DFT results

Task: estimate the r²SCAN molecular dynamics result for the recoil ejection of Ru from the surface of adsorbate-free Ru(101̄0) (kick 50° from the outward normal at a random open azimuth to the Ru atom, which has 8 Ru-Ru bonds to the surface and is outermost, 0.92 nm² cell at 0 K, one trajectory after a recoil of 17.2 eV).
Answer: Ru kinetic energy perpendicular to the surface at 132.71 fs 0.92 eV, Ru kinetic energy perpendicular to the surface at 177.47 fs 0.48 eV and Ru kinetic energy perpendicular to the surface at 234.12 fs 0.32 eV